Simulation summary

Crystal & Case & measured & Functional & Remark & Result \\
\hline
wurtzite CdS & ε_[11-20] = -0.8%, uniaxial & unstrained CdS (P63mc): static permittivity = 9.53 (single crystal, SAW substrate) & PBEsol & doubtful & static ε_r 9.6 \\
α-Si3N4 & ε_[0001] = -0.5%, uniaxial & Si3N4 (amorphous): electron mass = 0.5 m_e (film, approximate value) & GFN1-xTB (tight binding) & - & m_e* 0.87 m0 \\